Simulation summary

Q: What does r2SCAN+D3(BJ) give for rhombohedral In₂S₂Te (space group R3m) (-1.5% axial strain in the [0001] direction)?
A: The density of states within about 0.2 eV of the Fermi energy is 0.225 states/eV per atom, the strain energy per atom is 0.561 meV per atom and the longitudinal stress in uniaxial tension (+) or compression (−) is -0.518 GPa.

Task: estimate the rVV10 result for Rh5Co (space group P-3m1) (+0.5% biaxial strain in the (0001) plane).
Answer: density of states within about 0.2 eV of the Fermi energy 1.444 states/eV per atom, electron spin polarization in an energy window around E_F -8.45 %, largest local magnetic moment (spin contribution) 1.808 Bohr magnetons, m_L (most magnetic element) 0.113 Bohr magnetons, strain energy per atom 1.137 meV per atom and mean in-plane stress (negative in compression) 2.520 GPa

Q: What does PBEsol give for tetragonal Cu₃MoTi₄ (space group P4/mmm) (-0.8% axial strain in the [100] direction)?
A: The density of states within about 0.2 eV of the Fermi energy is 1.016 states/eV per atom, the electron spin polarization in an energy window around E_F is -1.79 %, the largest local magnetic moment (spin contribution) is 0.558 Bohr magnetons, the strain energy per atom is 0.349 meV per atom and the longitudinal stress in uniaxial tension (+) or compression (−) is -0.777 GPa.

Task: estimate the PBEsol+D3 result for β-Sn (space group I41/amd) (-1.2% uniaxial strain along [001]).
Answer: density of states within about 0.2 eV of the Fermi energy 0.481 states/eV per atom and mean Fermi velocity ⟨v_F⟩ 12.74 10⁵ m/s

Q: What does PBEsol give for rhombohedral Ga₃Rh₄Zr (space group R3̄m)?
A: The density of states within about 0.2 eV of the Fermi energy is 0.565 states/eV per atom.

Q: What does LDA give for FeB-type manganese monoboride (+1.5% axial strain in the [010] direction)?
A: The density of states within about 0.2 eV of the Fermi energy is 0.758 states/eV per atom, the electron spin polarization in an energy window around E_F is 27.66 % and the largest local magnetic moment (spin contribution) is 1.592 Bohr magnetons.

Q: What does GAM give for tetragonal Ru₈Pt (space group I4/mmm)?
A: The density of states within about 0.2 eV of the Fermi energy is 1.142 states/eV per atom.

Q: What does r2SCAN give for rhombohedral ordered ScAs₀.₅Sb₀.₅ (space group R3̄m)?
A: The density of states within about 0.2 eV of the Fermi energy is 0.151 states/eV per atom and the mean Fermi velocity ⟨v_F⟩ is 6.664 10⁵ m/s.

Task: estimate the PBEsol result for rhombohedral Zn₄Pt₃ (space group R3̄m).
Answer: density of states within about 0.2 eV of the Fermi energy 0.360 states/eV per atom, modulus of rigidity (Hill average) 35.35 GPa, E_VRH 98.76 GPa, elastic stiffness c11 238.8 GPa, elastic stiffness c12 143.9 GPa and elastic stiffness c13 114.7 GPa

Q: What does PBEsol+SOC give for TiC (space group P-6m2)?
A: The density of states within about 0.2 eV of the Fermi energy is 0.200 states/eV per atom.

Task: estimate the WC result for Heusler FeCo2Ge (space group Fm-3m).
Answer: density of states within about 0.2 eV of the Fermi energy 1.194 states/eV per atom, mean Fermi velocity ⟨v_F⟩ 2.081 10⁵ m/s, electron spin polarization in an energy window around E_F -67.57 % and largest local magnetic moment (spin contribution) 2.698 Bohr magnetons

Q: What does r2SCAN give for hexagonal PtCu₆Rh (space group P6̄m2)?
A: The density of states within about 0.2 eV of the Fermi energy is 0.527 states/eV per atom, the modulus of rigidity (Hill average) is 42.45 GPa, the E_VRH is 118.4 GPa, the elastic stiffness c11 is 247.2 GPa, the elastic stiffness c12 is 186.4 GPa and the elastic stiffness c13 is 128.5 GPa.

Task: estimate the r2SCAN result for tetragonal Ti₂Ca₂As₂OCl₂ (space group I4/mmm) ((001)-plane biaxial strain: +1.5%).
Answer: density of states within about 0.2 eV of the Fermi energy 0.247 states/eV per atom, electron spin polarization in an energy window around E_F 60.51 % and largest local magnetic moment (spin contribution) 0.705 Bohr magnetons

Task: estimate the HSE12s result for CaVCrB6 (space group Imm2) (+1.6% biaxial strain in the (001) plane).
Answer: density of states within about 0.2 eV of the Fermi energy 0.309 states/eV per atom, strain energy per atom 6.796 meV per atom and mean in-plane stress (negative in compression) 7.172 GPa

Task: estimate the HSE06 result for rhombohedral ordered Mo₁.₅W₁.₅Si (space group R32).
Answer: density of states within about 0.2 eV of the Fermi energy 0.324 states/eV per atom

Q: What does r2SCAN+rVV10 give for WCo2Ni (space group P4/mmm) (+1.2% uniaxial strain along [001]) (remark: doubtful: the average over energy may be far from the value at the Fermi level itself, and can even change the other way)?
A: The density of states within about 0.2 eV of the Fermi energy is 0.521 states/eV per atom.

Task: estimate the PBEsol result for tetragonal Ni₂ZrSi₂ (space group I4/mmm) ((001)-plane biaxial strain: +1%).
Answer: density of states within about 0.2 eV of the Fermi energy 0.560 states/eV per atom, strain energy per atom 1.840 meV per atom and mean in-plane stress (negative in compression) 2.316 GPa

Task: estimate the OFR2 result for rock-salt GaTe (space group Fm-3m) (+1.5% uniaxial strain along [001]).
Answer: density of states within about 0.2 eV of the Fermi energy 0.401 states/eV per atom, mean Fermi velocity ⟨v_F⟩ 11.11 10⁵ m/s, strain energy per atom 0.666 meV per atom and longitudinal stress in uniaxial tension (+) or compression (−) 1.129 GPa

Q: What does LDA give for Ag5Al4 (space group Immm) (+2.4% biaxial strain in the (010) plane, other dimensions held)?
A: The density of states within about 0.2 eV of the Fermi energy is 0.377 states/eV per atom.

Task: estimate the HISS+SOC result for SrAu2Zn2 (space group P4/nmm).
Answer: density of states within about 0.2 eV of the Fermi energy 0.375 states/eV per atom

Task: estimate the PBEsol result for cubic CoFeTaTi (space group F4̄3m) ((001)-plane biaxial strain: -2%).
Answer: density of states within about 0.2 eV of the Fermi energy 0.971 states/eV per atom, mean Fermi velocity ⟨v_F⟩ 2.939 10⁵ m/s, electron spin polarization in an energy window around E_F 24.80 %, largest local magnetic moment (spin contribution) 0.933 Bohr magnetons, magneto-crystalline anisotropy energy per atom (positive values indicate an easy axis) -0.046 meV per atom and K_u -0.563 MJ/m³

Q: What does LDA give for hexagonal RuZrSi (space group P6̄2m) (+1.5% axial strain in the [112̄0] direction)?
A: The density of states within about 0.2 eV of the Fermi energy is 0.488 states/eV per atom.

Q: What does MS-PBEl give for tetragonal Hf₂N (dihafnium nitride) (space group I4₁/amd)?
A: The density of states within about 0.2 eV of the Fermi energy is 0.418 states/eV per atom.

Q: What does LDA give for tetragonal CdSnSe₂ (space group P4/mmm)?
A: The density of states within about 0.2 eV of the Fermi energy is 0.207 states/eV per atom and the mean Fermi velocity ⟨v_F⟩ is 7.177 10⁵ m/s.